Calculated properties

model 2 of the a-SiO2/a-InGaZnO4 interface with a nearby oxygen vacancy, 6.6 Å into the amorphous InGaZnO4 from interface 1, total charge 0, reaction: the O vacancy + H2 → 2 H on its cations by RPBE (remark: one path at one site in one model; not checked against measurements) → forward energy barrier 1.29 eV, back-reaction barrier, E_b,rev 1.56 eV, reaction energy -0.27 eV
a regular O atom near the interface of amorphous Al2O3 on amorphous In3GaZn2O8, 5.2 Å into the amorphous Al2O3 from interface 1, total charge +1, reaction: O-H → H on another O, sought towards the channel's middle by HISS (remark: one path at one site in one model; not checked against measurements) → forward energy barrier 0.52 eV, back-reaction barrier, E_b,rev 0.75 eV, reaction energy -0.23 eV
V_O near the a-Al2O3/a-InGa3Zn2O8 interface, 0.8 Å into the amorphous InGa3Zn2O8 from interface 2, total charge +2, reaction: H in the O vacancy + H on a nearby anion → the vacancy + H2 by r2SCAN meta-GGA (remark: one path at one site in one model; the reactants have a lower arrangement; not checked against measurements) → forward energy barrier 0.58 eV, reaction energy -0.54 eV
2Ga+1Al-backed N dangling-bond trap near Si3N4 on polar-face Al0.25Ga0.75N, 1.0 Å into the Al0.25Ga0.75N from interface 2, the N face, (000-1), of Al0.25Ga0.75N against Si3N4, total charge 0, reaction: N• + H2 → N-H + H by r2SCAN meta-GGA (remark: one path at one site in one model; the bonds that change differ from those named; the released atom ends up bonded, not free; an end point may not be fully relaxed; more than one step, with one saddle converged; the path dips below its start; not checked against measurements) → forward energy barrier 0.32 eV
Si dangling bond (backed by two Si and one O) near the interface of SiO2 on Si(001) (model 3), 0.7 Å into the Si from interface 2, total charge 0, reaction: Si• + H2O → Si-OH + H by LC-ωPBE (remark: one path at one site in one model; the released atom ends up bonded, not free; an end point may not be fully relaxed; more than one step, with one saddle converged; not checked against measurements) → forward energy barrier 0.09 eV
dangling bond of Si3≡C• type near the SiO2/4H-SiC(1-100) interface, 0.2 Å into the 4H-SiC from interface 1, total charge 0, reaction: C• + H2 → C-H + H by r2SCAN meta-GGA (remark: one path at one site in one model; the same calculation in HSE06 missed its lab check) → forward energy barrier 0.51 eV, back-reaction barrier, E_b,rev 0.39 eV, reaction energy 0.12 eV
regular Hf-O bond near the a-HfO2/a-InGaZn4O7 interface, 0.9 Å into the amorphous HfO2 from interface 1, total charge 0, reaction: Hf-O + H2 → Hf-H + H-O by HISS (remark: one path at one site in one model; the reactants have a lower arrangement; not checked against measurements) → forward energy barrier 0.25 eV, reaction energy -0.77 eV
host O atom near the interface of a-HfO2 on a-InGa3Zn2O8, 1.0 Å into the amorphous HfO2 from interface 1, total charge +1, reaction: O-H → H on another O, sought towards the channel's middle by HISS (remark: one path at one site in one model; not checked against measurements) → forward energy barrier 0.24 eV, back-reaction barrier, E_b,rev 0.44 eV, reaction energy -0.20 eV
O vacancy near the o-Hf0.5Zr0.5O2(100)/a-SiO2 interface, 0.3 Å into the orthorhombic Hf0.5Zr0.5O2 from interface 2, total charge +1, reaction: H in the O vacancy → the vacancy + H on a nearby anion by HISS (remark: one path at one site in one model; not checked against measurements) → forward energy barrier 2.39 eV, back-reaction barrier, E_b,rev 1.26 eV, reaction energy 1.13 eV
oxygen monovacancy in the near-interface region of HfO2/SiO2 on (001) Si0.5Ge0.5 under Si-matched in-plane strain, 0.3 Å into the Si0.5Ge0.5 from interface 1, the upper (001) face of Si0.5Ge0.5 against SiO2, total charge 0, reaction: Si-Si + H2 → Si-H + H-Si by HSE06 hybrid DFT (remark: one path at one site in one model; not checked against measurements) → forward energy barrier 2.42 eV, back-reaction barrier, E_b,rev 1.59 eV, reaction energy 0.83 eV
Si₂O≡Si• centre near the interface of SiO2 on Si0.75Ge0.25(001) pseudomorphically strained to Si, 0.7 Å into the Si0.75Ge0.25 from interface 2, total charge 0, reaction: Si-H → bare Si + H in a nearby bond by HISS (remark: one path at one site in one model; the same calculation in HSE06 missed its lab check) → forward energy barrier 3.24 eV, back-reaction barrier, E_b,rev 0.84 eV, reaction energy 2.40 eV
missing O atom near the interface of an Al2O3 film on GaN(0001), 0.8 Å into the amorphous Al2O3 from interface 1, the Ga face, (0001), of GaN against Al2O3, total charge 0, reaction: the O vacancy + H2 → 2 H on its cations by HISS (remark: one path at one site in one model; not checked against measurements) → forward energy barrier 1.34 eV, back-reaction barrier, E_b,rev 2.37 eV, reaction energy -1.03 eV